Simulation summary

r²SCAN gives Mg5Al [No. 1] a color coordinate L* of 96, an a* value of 0.00, a yellowness (b*) of 0.00 and a colour coordinate C* (CIELAB) of 0.00.
r2SCAN+rVV10 gives Ac4Ir2Se [No. 166] a color coordinate L* of 66, an a* value of 12, a yellowness (b*) of -2 and a colour coordinate C* (CIELAB) of 12.